- Ca1 O4 Rh3 (Pm-3n): HISS mean density of states in a window of roughly ±0.4 eV centred on E_F 0.424 states/eV per atom
- Co1 Cu3 Ni2 Rh1 (P21/m): BEEF-vdW mean density of states in a window of roughly ±0.4 eV centred on E_F 0.959 states/eV per atom, electron spin polarization in an energy window around E_F -49.17 %, highest spin moment of any atom 1.571 Bohr magnetons
- Cs1 Cu1 F3 (I4/mcm): MS2 mean density of states in a window of roughly ±0.4 eV centred on E_F 0.211 states/eV per atom
- Ga2 Ge1 Si1 Sr3 (C2), Sb dopant on a Ge site, substituted fraction x = 1/5: LDA mean density of states in a window of roughly ±0.4 eV centred on E_F 0.336 states/eV per atom
- Ir1 O8 V2 W1 (Imm2), Mo dopant on a vanadium site (site 2 of 2), substituted fraction x = 1/6: PBEsol mean density of states in a window of roughly ±0.4 eV centred on E_F 0.352 states/eV per atom, electron spin polarization in an energy window around E_F 57.15 %, total spin moment per cell 6.376 Bohr magnetons, highest spin moment of any atom 1.022 Bohr magnetons
- Ba1 Ge2 Ir1 Pt1 (I-4m2), neutral Pt-on-Ir antisite defect, 25-atom simulation cell: rev-vdW-DF2 mean density of states in a window of roughly ±0.4 eV centred on E_F 0.482 states/eV per atom
- Fe1 Ni2 Rh1 (P4/mmm), Cu dopant on a Fe site, 12.5% Cu doping: PBEsol mean density of states in a window of roughly ±0.4 eV centred on E_F 1.107 states/eV per atom, electron spin polarization in an energy window around E_F -10.73 %, total spin moment per cell 33.9 Bohr magnetons, highest spin moment of any atom 2.863 Bohr magnetons
- Ta2Pt2Se5Te3 (P3m1): optB86b-vdW mean density of states in a window of roughly ±0.4 eV centred on E_F 0.424 states/eV per atom
- Ag1 Cu1 Ge1 Te4 Zn1 (I-4), Cd dopant on a Zn site, substituted fraction x = 1/5: AM05 mean density of states in a window of roughly ±0.4 eV centred on E_F 0.181 states/eV per atom
- TaW3Mo2N6 (P3m1), Cr substituting for Mo (site 1 of 2), 25% Cr: LDA mean density of states in a window of roughly ±0.4 eV centred on E_F 0.723 states/eV per atom, total spin moment per cell 0.000 Bohr magnetons, highest spin moment of any atom 0.000 Bohr magnetons, electron spin polarization in an energy window around E_F 3.77 %
- Ba1 Ge3 (I4/mmm), Ca dopant on a Ba site (12-fold site), substituted fraction x = 1/8: r2SCAN+SOC mean density of states in a window of roughly ±0.4 eV centred on E_F 0.375 states/eV per atom
- Bi1 Sn4 Te5 (I4/m), I dopant on a Te site (next to 1 Bi and 5 Sn), substituted fraction x = 1/15: HSE06 mean density of states in a window of roughly ±0.4 eV centred on E_F 0.374 states/eV per atom